Calculated properties

orthorhombic Pt3Si [Pnma] by r2SCAN → shear modulus 48.6 GPa, Young's modulus 136 GPa